{"compound": "SiBr2* on Si-terminated TiSi2(021) (C49 phase, cell with a < c < b)", "method": "rev-vdW-DF2", "remark": "some starts fell apart, so it may be short-lived", "nearest-neighbor distance from adsorbate Si to surface Si [angstrom]": 2.39, "max. Br-Si bond length (adsorbate) [angstrom]": 2.28}
{"compound": "Ni/Si-terminated NiSi(111) with adsorbed SiH3SiHSiH3", "method": "rev-vdW-DF2", "nearest-neighbor distance from adsorbate Si to surface Si [angstrom]": 2.35, "max. Si-H bond length (adsorbate) [angstrom]": 1.50, "intra-adsorbate Si–Si bond length [angstrom]": 2.35}
{"compound": "atomic Si adsorbed on Si-terminated Mo3Si(110)", "method": "rev-vdW-DF2", "nearest-neighbor distance from adsorbate Si to surface Si [angstrom]": 2.37, "d_min(Si–Mo), adsorbate Si to surface Mo [angstrom]": 2.51}
{"compound": "SiH3* on the Si-terminated hexagonal MoSi2(10-11) surface", "method": "rev-vdW-DF2", "remark": "some starts fell apart, so it may be short-lived", "nearest-neighbor distance from adsorbate Si to surface Si [angstrom]": 2.33, "d_min(Si–Mo), adsorbate Si to surface Mo [angstrom]": 2.70, "d_min(H–Mo), adsorbate H to surface Mo [angstrom]": 1.84, "max. Si-H bond length (adsorbate) [angstrom]": 1.69}
{"compound": "SiICH3 adsorbed on the Si-terminated NbSi2(10-12) surface", "method": "rev-vdW-DF2", "remark": "some starts fell apart, so it may be short-lived", "nearest-neighbor distance from adsorbate Si to surface Si [angstrom]": 2.37, "d_min(Si–Nb), adsorbate Si to surface Nb [angstrom]": 2.47, "d_min(I–Si), adsorbate I to surface Si [angstrom]": 2.73, "d_min(I–Nb), adsorbate I to surface Nb [angstrom]": 3.04, "internal C-H bond length of the adsorbate [angstrom]": 1.10, "internal C-Si bond length of the adsorbate [angstrom]": 1.89}